interstitial H near the interface of ZrO2/SiO2 on Si(001), 2.1 Å into the amorphous SiO2 from interface 2, the first interface of SiO2 with ZrO2, bonded to 1 O at charge +1, bonded to 1 Zr at charge -1, Fermi level at the VBM of Si, against H2 molecules | HSE06 (remark: one site in one model; not checked against measurements) | defect formation energy in charge state +1: -0.28 eV | defect formation energy in charge state 0: 2.37 eV | defect formation energy in charge state -1: 0.77 eV